{"compound": "filled skutterudite ThFe4P12", "system": "conduction-band electrons", "method": "r2SCAN + spin-orbit coupling", "remark": "The undoped crystal's own electrons and holes change the coefficient by 10 μV/K or more up to 10¹⁸ per cm³ at 600 K and up to 10¹⁹ at 900 K, and the second set's often at heavier doping and lower temperature too. Those values, of which some even have their sign reversed, hang on the gap, and on giving electrons and holes the same relaxation time. r2SCAN usually makes a gap too narrow. HSE06 gives these bands a gap of 1.05 eV", "Seebeck coefficient (1e+18 cm⁻³ doping, 300 K) [μV K⁻¹]": -692, "Seebeck coefficient (1e+19 cm⁻³ doping, 300 K) [μV K⁻¹]": -494, "Seebeck coefficient (1e+20 cm⁻³ doping, 300 K) [μV K⁻¹]": -300, "Seebeck coefficient (1e+21 cm⁻³ doping, 300 K) [μV K⁻¹]": -124}
{"compound": "strontium lanthanum cobalt oxide (SrLaCoO4)", "space_group": "I4mm, no. 107", "system": "for T = 300 K", "method": "r2SCAN+U", "100 × F_cubic/F_harmonic at classical thermal displacements": 15, "percentage contribution of four-phonon processes to the scattering of heat-carrying phonons": 5, "tunnelling contribution as a percentage of thermal conductivity": 4}
{"compound": "α-P3N5", "space_group": "C2/c, no. 15", "system": "for T = 300 K", "method": "r²SCAN", "frequency below which phonons contribute 50% of κL [cm⁻¹]": 159, "frequency below which phonons contribute 90% of κL [cm⁻¹]": 420}
{"compound": "W3MoSe4S4", "space_group": "P-6m2, no. 187", "method": "r2SCAN and r2SCAN+rVV10", "electronic dielectric constant": 11.6, "ε_ion": 0.13, "optical index n": 3.40, "birefringence Δn": 1.344, "reflectance in the transparent region below the gap": 0.298, "optical polarizability [Å³ per formula unit]": 43.1}
{"compound": "Mg5NiO6", "space_group": "C2/m", "method": "r2SCAN+U and HSE06", "highest LO frequency of the IR-active modes [cm⁻¹]": 703}
{"compound": "Mg7SiN6", "space_group": "Ibam, no. 72", "system": "mobile holes (h⁺)", "method": "r2SCAN + spin-orbit coupling", "Seebeck coefficient (1e+18 cm⁻³ doping, 900 K) [μV K⁻¹]": 756, "Seebeck coefficient (1e+19 cm⁻³ doping, 900 K) [μV K⁻¹]": 558, "Seebeck coefficient (1e+20 cm⁻³ doping, 900 K) [μV K⁻¹]": 363, "Seebeck coefficient (1e+21 cm⁻³ doping, 900 K) [μV K⁻¹]": 189}
{"compound": "CaGeTe2", "space_group": "Pm, no. 6", "method": "r2SCAN and r2SCAN+rVV10", "electronic dielectric constant": 12.6, "ε_ion": 12.8, "optical index n": 3.56, "birefringence Δn": 0.808, "reflectance in the transparent region below the gap": 0.315, "optical polarizability [Å³ per formula unit]": 23.2}
{"compound": "rubidium chromium vanadium oxide (RbCrV2O7)", "space_group": "P2/c, no. 13", "method": "r2SCAN+U", "phonon cutoff frequency [cm⁻¹]": 1043, "average phonon frequency [cm⁻¹]": 395, "Debye temperature from the mean phonon frequency [K]": 758, "width of the widest forbidden frequency range between phonon bands [cm⁻¹]": 119, "energy of zero-point lattice vibrations [meV per atom]": 73.5, "specific heat at constant volume at 298 K [J/g·K]": 0.570}